Simulation summary

formula; symmetry; system; theory; result
Co1 F2; P42/mnm, no. 136; -; HSE06; computed band gap 4.92 eV
Cd3 Hg3 S4 Se2; P1, no. 1; SL with (m, n) = (1, 1); r2SCAN+rVV10; electron effective mass 0.04 m_e